{"formula": "Si(100)-(2×1), with one H on each dimer atom, then modified (H replaced by Br: 6.8 per nm²)", "case": "recoil ejection of SiBr from the surface, kick along the outward normal to the group SiBr as a whole, which has 3 Si-Si bonds to the surface and whose Si lies 2.10 Å below the highest atom, 1.18 nm² cell at 0 K, one trajectory after a recoil of 16.44 eV", "xc": "r²SCAN molecular dynamics", "potential energy change at 82.05 fs [eV]": 8.55, "potential energy change at 96.02 fs [eV]": 9.18, "potential energy change at 110.94 fs [eV]": 9.40, "potential energy change at 123.7 fs [eV]": 9.27, "potential energy change at 139.19 fs [eV]": 8.91}